Computed values

| compound | symmetry | theory | shear modulus G [GPa] | Young's modulus E [GPa] |
|---|---|---|---|---|
| La4 O9 Y2 | C2/m | DFT (r2SCAN) | 51.1 | 136 |
| Fe12 Mn17 | I-43m | DFT (r2SCAN) | 63 | 155 |
| Ge1 O4 W1 | C2/m | DFT (r2SCAN) | 141 | 363 |
| O2 Pt1 Sr1 | Pmmm | DFT (r2SCAN) | 41 | 110 |
| S4 Sc1 Ti3 | P-6m2 | DFT (r2SCAN) | 95 | 231 |
| NiZnGa2 | P42/mnm | DFT (r2SCAN) | 55 | 139 |
| Li2HfPt2Ag | P4/mmm | DFT (PBEsol) | 43 | 114 |
| Fe4 Ge2 Mn5 Se5 | I4/mmm | DFT (r2SCAN) | 39 | 102 |